Simulation summary

La12Ni6Au in Im-3 / DFT-r2SCAN / theoretical band gap 0.00 eV
Ca$_5$Sn$_2$As$_6$ in Pbam, no. 55 / DFT-HSE06 / theoretical band gap 0.82 eV
Ba$_{24}$Sr$_{11}$AlO$_{36}$ in Pm, no. 6 / r²SCAN0 / theoretical band gap 1.89 eV
Zn7NiHf8F48 in R-3 / PBE0 / theoretical band gap 7.52 eV